| Crystal | Case | Functional | net unpaired spin on all carbon atoms combined [electrons] | net unpaired spin on all silicon atoms combined [electrons] | net unpaired spin on all vanadium atoms combined [electrons] |
|---|---|---|---|---|---|
| 4H-SiC | complex of a native C interstitial and a vanadium dopant on a Si site, 4H, Si(k) site, q = +2, S = 1/2, approx. Cs symmetry | DD-PBE0 on HSE06 geometries | 0.47 | 0.16 | 0.37 |